transition-state theory on optB88-vdW//r2SCAN+rVV10 gives benzaldehyde adsorbed on methylated amorphous SiO2 with 2.8 Si-CH3/nm² and 1.4 OH/nm² (model of SiOCH) (1.45 nm² supercell) (remark: not checked against measurements; a lower, reacted state exists; one patch of a glass that a learned potential made; the slab may have a lower form) a Arrhenius activation energy of molecular desorption (250 °C) of 0.90 eV, a log10 of the rate constant of molecular desorption in s⁻¹ (150 °C) of 6.9, a log10 of the rate constant of molecular desorption in s⁻¹ (250 °C) of 8.9, a log10 of the rate constant of molecular desorption in s⁻¹ (350 °C) of 10.3 and a log10 of the rate constant of molecular desorption in s⁻¹ (450 °C) of 11.3.
transition-state theory on rev-vdW-DF2//r2SCAN+rVV10 predicts that SnCl4 adsorbed on a-Al2O3 with a surface OH coverage of 7.2 per nm² (1.11 nm² supercell) (remark: not checked against measurements; one patch of a glass that a learned potential made; the slab has a lower form) has a Arrhenius activation energy of molecular desorption (250 °C) of 1.13 eV, a log10 of the rate constant of molecular desorption in s⁻¹ (150 °C) of 4.3, a log10 of the rate constant of molecular desorption in s⁻¹ (250 °C) of 6.9, a log10 of the rate constant of molecular desorption in s⁻¹ (350 °C) of 8.6 and a log10 of the rate constant of molecular desorption in s⁻¹ (450 °C) of 9.8.
transition-state theory on ωB97M-V//r2SCAN+rVV10 gives MoO2Cl2 adsorbed on a full inhibitor layer of ethanol (bound by EtOH + OH* → C2H5O* + H2O; 4.5 per nm²), less one molecule per cell, on hydroxylated monoclinic ZrO2(-111) facet bearing 4.5 bridging OH groups per square nanometer (1.33 nm² supercell) (remark: not checked against measurements; with estimated vibrations) a Arrhenius activation energy of molecular desorption (400 °C) of 2.30 eV, a log10 of the rate constant of molecular desorption in s⁻¹ (250 °C) of -3.5, a log10 of the rate constant of molecular desorption in s⁻¹ (400 °C) of 1.5 and a log10 of the rate constant of molecular desorption in s⁻¹ (550 °C) of 4.6.
transition-state theory on rev-vdW-DF2//r2SCAN+rVV10 predicts that 1,3-diisopropylimidazol-2-ylidene adsorbed on bare W(110) (1.13 nm² cell) (remark: this method missed its lab check on desorption) has a Arrhenius activation energy of molecular desorption (250 °C) of 3.55 eV, a log10 of the rate constant of molecular desorption in s⁻¹ (150 °C) of -22.3, a log10 of the rate constant of molecular desorption in s⁻¹ (250 °C) of -14.2, a log10 of the rate constant of molecular desorption in s⁻¹ (350 °C) of -8.7 and a log10 of the rate constant of molecular desorption in s⁻¹ (450 °C) of -4.8.
transition-state theory on optB88-vdW//r2SCAN+rVV10 gives 1,3-dimethylimidazol-2-ylidene adsorbed on pristine Mo(110) (1.12 nm² supercell) (remark: not checked against measurements) a Arrhenius activation energy of molecular desorption (250 °C) of 3.23 eV, a log10 of the rate constant of molecular desorption in s⁻¹ (150 °C) of -19.4, a log10 of the rate constant of molecular desorption in s⁻¹ (250 °C) of -12.0, a log10 of the rate constant of molecular desorption in s⁻¹ (350 °C) of -7.0 and a log10 of the rate constant of molecular desorption in s⁻¹ (450 °C) of -3.4.
transition-state theory on r2SCAN+rVV10 gives bis(ethylcyclopentadienyl)ruthenium adsorbed on a full inhibitor layer of chlorotrimethylsilane (bound by SiMe3Cl → SiC3H8Cl* + ½ H2; 1.9 per nm²) on bare Ru(0001) (1.57 nm² cell) (remark: not checked against measurements; with estimated vibrations) a Arrhenius activation energy of molecular desorption (250 °C) of 1.33 eV, a log10 of the prefactor of molecular desorption in s⁻¹ (250 °C) of 18.5, a log10 of the rate constant of molecular desorption in s⁻¹ (150 °C) of 2.6, a log10 of the rate constant of molecular desorption in s⁻¹ (250 °C) of 5.7 and a log10 of the rate constant of molecular desorption in s⁻¹ (350 °C) of 7.7.
transition-state theory on r2SCAN+rVV10 predicts that bis(cyclopentadienyl)cobalt adsorbed on Cu2O(100) with bridging OH at an areal density of 5.6/nm², standing in for copper's native oxide (1.43 nm² supercell) (remark: not checked against measurements) has a Arrhenius activation energy of molecular desorption (250 °C) of 0.69 eV, a log10 of the prefactor of molecular desorption in s⁻¹ (250 °C) of 16.9, a log10 of the rate constant of molecular desorption in s⁻¹ (150 °C) of 8.7, a log10 of the rate constant of molecular desorption in s⁻¹ (250 °C) of 10.3, a log10 of the rate constant of molecular desorption in s⁻¹ (350 °C) of 11.3 and a log10 of the rate constant of molecular desorption in s⁻¹ (450 °C) of 12.1.
transition-state theory on optB88-vdW//r2SCAN+rVV10 predicts that Mo(CO)6 adsorbed on β-Si3N4(0001) surface with OH and NH densities of 6.0 and 6.0 nm⁻², respectively (1.50 nm² supercell) (remark: not checked against measurements; the slab has a lower form) has a Arrhenius activation energy of molecular desorption (250 °C) of 0.58 eV, a log10 of the rate constant of molecular desorption in s⁻¹ (150 °C) of 10.1, a log10 of the rate constant of molecular desorption in s⁻¹ (250 °C) of 11.5, a log10 of the rate constant of molecular desorption in s⁻¹ (350 °C) of 12.4 and a log10 of the rate constant of molecular desorption in s⁻¹ (450 °C) of 13.0.
transition-state theory on r2SCAN+rVV10 gives bis(cyclopentadienyl)ruthenium adsorbed on a full inhibitor layer of acetic acid (bound by AcOH → C2H3O2* + ½ H2; 5.6 per nm²), less one molecule per cell, on pristine (100) surface of TiN (1.78 nm² supercell) (remark: not checked against measurements; with estimated vibrations) a Arrhenius activation energy of molecular desorption (250 °C) of 1.01 eV, a log10 of the prefactor of molecular desorption in s⁻¹ (250 °C) of 16.3, a log10 of the rate constant of molecular desorption in s⁻¹ (150 °C) of 4.3, a log10 of the rate constant of molecular desorption in s⁻¹ (250 °C) of 6.6 and a log10 of the rate constant of molecular desorption in s⁻¹ (350 °C) of 8.1.
transition-state theory on ωB97M-V//r2SCAN+rVV10 gives HfCl4 adsorbed on a full inhibitor layer of trimethoxy(propyl)silane (bound by Si(nPr)(OMe)3 + H* → SiC5H13O2* + CH4O; 2.5 per nm²), less one molecule per cell, on a-HfO2 with a surface OH coverage of 6.7 per nm² (1.19 nm² supercell) (remark: not checked against measurements; one patch of a glass that a learned potential made; with estimated vibrations) a Arrhenius activation energy of molecular desorption (250 °C) of 1.87 eV, a log10 of the rate constant of molecular desorption in s⁻¹ (150 °C) of -4.2, a log10 of the rate constant of molecular desorption in s⁻¹ (250 °C) of 0.1 and a log10 of the rate constant of molecular desorption in s⁻¹ (350 °C) of 2.9.
transition-state theory on optB88-vdW//r2SCAN+rVV10 predicts that MoO2Cl2 adsorbed on a full inhibitor layer of acetic acid (bound by AcOH → C2H3O2* + ½ H2; 6.7 per nm²), less one molecule per cell, on pristine Cu(111) (1.48 nm² supercell) (remark: not checked against measurements; it binds more strongly between the inhibitors; rates may be too high at low temperature; with estimated vibrations) has a Arrhenius activation energy of molecular desorption (400 °C) of 0.55 eV, a log10 of the rate constant of molecular desorption in s⁻¹ (250 °C) of 11.1, a log10 of the rate constant of molecular desorption in s⁻¹ (400 °C) of 12.3 and a log10 of the rate constant of molecular desorption in s⁻¹ (550 °C) of 13.0.